r2SCAN on HSE06 geometries run on monoclinic ZrO₂ (space group P2₁/c, No. 14), Si_Zr-Oᵢ, charge +1, spin 1/2, about C1 symmetry, nucleus: O with 3 Zr at 2.05 to 2.12 Å, 2.54 Å from the atom with the most spin (remark: in a test radical the isotropic part was over 25% off the all-electron value) finished: ¹⁷O isotropic hyperfine coupling constant = -3.40 MHz, anisotropic ¹⁷O hyperfine coupling constant b (A∥ = a + 2b) = -4.05 MHz
PBEsol on HSE06 geometries run on theta-Al₂O₃, Hf_Al-Hᵢ, charge -1, spin 1/2, on the Al site with 6 O at a mean 1.93 Å, about Cs symmetry, nucleus: O with 3 Al at 1.86 to 1.94 Å and 1 Hf at 2.10 Å, 2.1 Å from the atom with the most spin finished: ¹⁷O isotropic hyperfine coupling constant = -59.1 MHz, anisotropic ¹⁷O hyperfine coupling constant b (A∥ = a + 2b) = -10.6 MHz, ¹⁷O quadrupole coupling constant = 1.64 MHz, local spin population from Voronoi analysis = 0.090 electrons
HSE06 hybrid DFT run on monoclinic HfO₂ (space group P2₁/c, No. 14), La_Hf-Ta_Hf, charge -1, spin 1/2, about C1 symmetry, nucleus: O with 1 Ta at 2.04 Å and 2 Hf at 2.08 to 2.13 Å, 2.04 Å from the atom with the most spin finished: ¹⁷O isotropic hyperfine coupling constant = 3.83 MHz, anisotropic ¹⁷O hyperfine coupling constant b (A∥ = a + 2b) = -3.45 MHz, local spin population from Voronoi analysis = 0.035 electrons, local s-channel spin population (PAW-sphere projection) = -0.001 electrons, integrated p spin density inside the atomic PAW sphere = 0.003 electrons